First-principles data

r2SCAN+D3(BJ)-ATM gives a (11-20)-oriented Rb2YScS4 surface in P-3m1 (7.8 Å slab) an ionization potential of 4.65 eV.